When alpha-rubidium telluride (Pnma, no. 62) is calculated with r²SCAN, the volume is 47 Å³/atom.
We ran SevenNet-l3i5+D3(BJ) (machine-learned potential) on a neutral Cs vacancy in double perovskite Cs2NaSbCl6 (Fm-3m) (30-atom cell, from the pure elements) and found that its formation energy is 4.0 eV.
When the (110) surface of Pt4PdZn5 (P4/mmm) (4.0 Å film) is calculated with r²SCAN, the surface energy is 1.7 J/m2.
When a (001)-oriented Ge<sub>2</sub>Si<sub>5</sub> surface (C2/m, no. 12) (H-terminated 17.6 Å slab) is calculated with HSE06, the computed smallest direct gap is 1.465 eV and the surface energy relative to the bulk and H2 molecules is 0.129 J/m².
When a (001)-oriented ordered Ta<sub>0.2</sub>Nb<sub>0.8</sub> surface (I4/m, no. 87) (film thickness 6.5 Å) is calculated with PET-MAD-S 1.6 (machine-learned potential), the surface energy is 2.7 J/m2.
We ran optB88-vdW on the (11-20) surface of NaLi2LaP2 (P-3m1) (8.6 Å film) and found that its electron affinity is 2.5 eV.
When a neutral Zr-on-Ni antisite (site 3 of 4) in Zr2TiNi9 (P4/mmm) (48-atom cell) is calculated with r²SCAN, the mean outward shift of the defect site's first shell of neighbours is 0.099 Å and the largest shift of a host atom is 0.167 Å.
When a (001)-oriented Al<sub>8</sub>Ir<sub>2</sub>V surface (Immm, no. 71) (film thickness 16.6 Å) is calculated with HSE06, the work function is 4.7 eV.
We ran TM on selenium at the tellurium position (10-fold site) in La<sub>2</sub>STe<sub>2</sub> (Cmc2<sub>1</sub>, no. 36) (1-in-12 replacement) (remark: doubtful: it includes the strain energy of another functional's geometry) and found that its substitution energy is -0.6 eV.
We ran rMS-RPBEl on a neutral cadmium vacancy (site 1 of 2) in ordered Cd<sub>0.5</sub>Zn<sub>0.5</sub>S (Pmm2, no. 25) (relative to the pure elements, supercell of 24 atoms) (remark: doubtful: it includes the strain energy of another functional's geometry) and found that its formation energy is 3.6 eV.
When O substituting for F (site 2 of 2) in RbAgF3 (I4/mcm) (4.17% O) is calculated with PBEsol, the lattice constant a is 6.179 Å, the lattice constant c is 8.541 Å, the mean distance from the doped site to its 2 nearest neighbours is 2.009 Å and the change in volume per atom is -0.531 %.
We ran SOGGA on gold at the mercury position (site 1 of 2) in Hg<sub>2</sub>GeSiAs<sub>4</sub> (I-4, no. 82) (1-in-8 replacement) (remark: doubtful: it includes the strain energy of another functional's geometry) and found that its substitution energy is 0.4 eV.
When a (11-20)-oriented AlGa<sub>2</sub>Ni<sub>4</sub>Y surface (R-3m, no. 166) (film thickness 4.0 Å) is calculated with PBEsol, the density of states within about 0.2 eV of the Fermi level is 0.748 states/eV per atom.
We ran revTPSS on manganese at the tin position (next to 1 Ge and 3 Sn) in Sn<sub>5</sub>Ge<sub>7</sub> (P3, no. 143) (1-in-15 replacement) (remark: doubtful: it includes the strain energy of another functional's geometry) and found that its substitution energy is 1.6 eV.
When a neutral palladium vacancy (site 1 of 3) in Pd<sub>4</sub>La<sub>2</sub>Ge<sub>3</sub>Si (P-4m2, no. 115) (simulation box of 30 atoms) is calculated with HSE12s, the density of states within about 0.4 eV of the Fermi level is 0.445 states/eV per atom.
We ran r²SCAN on a neutral gallium antisite on the silver site in GaAgBr<sub>2</sub>I<sub>2</sub> (P1, no. 1) (relative to the pure elements, supercell of 30 atoms) and found that its formation energy is 0.3 eV.
When a neutral hydrogen interstitial defect in AuPd (C2/m, no. 12) (supercell size: 36 atoms, chemical potential limit: Au-rich) is calculated with r²SCAN, the formation energy is -0.1 eV.
When a neutral rhodium vacancy in Rh<sub>2</sub>LaB<sub>2</sub>N (I4/mmm, no. 139) (simulation box of 30 atoms) is calculated with HSE06, the density of states within about 0.4 eV of the Fermi level is 0.188 states/eV per atom.
When a neutral manganese antisite on the platinum site (next to 1 Mn and 11 Pt) in Pt<sub>8</sub>Mn (I4/mmm, no. 139) (simulation box of 27 atoms) is calculated with r²SCAN+rVV10, the density of states within about 0.4 eV of the Fermi level is 0.963 states/eV per atom, the spin polarisation near the Fermi level is 21.19 % and the largest spin moment on one atom is 4.134 μB.
When NbYN<sub>2</sub>O (Pmc2<sub>1</sub>, no. 26) is calculated with HSE06, the lattice constant a is 3.625 Å, the lattice constant b is 6.151 Å, the lattice constant c is 5.789 Å, the density is 5.810 g/cm³, the mean distance to the nearest neighbour is 2.013 Å and the shortest distance between two atoms is 1.877 Å.
We ran MACE-MPA-0 (machine-learned potential) on AgCoLa<sub>2</sub> (P2<sub>1</sub>/m, no. 11) and found that its formation energy is -0.2 eV/atom.
When lead at the silicon position (4-fold site) in Pd<sub>4</sub>MgSr<sub>2</sub>Si<sub>3</sub> (P-4m2, no. 115) (1-in-12 replacement) is calculated with r²SCAN, the substitution energy is 0.1 eV.
When a neutral lanthanum vacancy (next to 8 Cu and 4 Ge) in Cu<sub>3</sub>La<sub>2</sub>Ge (Fmmm, no. 69) (simulation box of 36 atoms) is calculated with r²SCAN, the density of states within about 0.4 eV of the Fermi level is 0.598 states/eV per atom.
We ran HSE06 on a (11-20)-oriented BiSnCuCo surface (P3m1, no. 156) (film thickness 6.1 Å) and found that its computed band gap is 0.0 eV.
When Ru2Pt5AgAl7 (Cm) is calculated with AM05, the density of states within about 0.4 eV of the Fermi level is 0.530 states/eV per atom.
When a (100)-oriented PbClI surface (P4/nmm, no. 129) (film thickness 14.2 Å) is calculated with WC, the ionization potential is 6.3 eV.
We ran r²SCAN+SOC on Al<sub>7</sub>GaP<sub>7</sub>As (Cm, no. 8) and found that its computed widest gap near the Fermi level is 1.789 eV and its computed gap between filled and empty levels is 1.789 eV.
When phosphorus at the nitrogen position in Zr<sub>2</sub>N<sub>2</sub>Se (P6<sub>3</sub>/mmc, no. 194) (1-in-16 replacement) is calculated with r²SCAN+D3(BJ)-ATM, the substitution energy is 4.1 eV.
When SrB<sub>2</sub>NbO<sub>6</sub> (R-3, no. 148) is calculated with r²SCAN, the density of states within about 0.4 eV of the Fermi level is 0.679 states/eV per atom.
We ran r²SCAN on the (110) surface of Zr4NbZn5 (P4/mmm) (7.1 Å film) and found that its density of states within about 0.2 eV of the Fermi level is 0.946 states/eV per atom.
We ran HSE06 on phosphorus at the arsenic position in SnLa<sub>4</sub>AsS<sub>2</sub> (P2/m, no. 10) (1-in-4 replacement) and found that its density of states within about 0.4 eV of the Fermi level is 0.263 states/eV per atom.
When W<sub>3</sub>Se<sub>4</sub>STe (P1, no. 1) is calculated with PET-OMat-S+D3(BJ) (machine-learned potential), the bulk modulus is 55 GPa.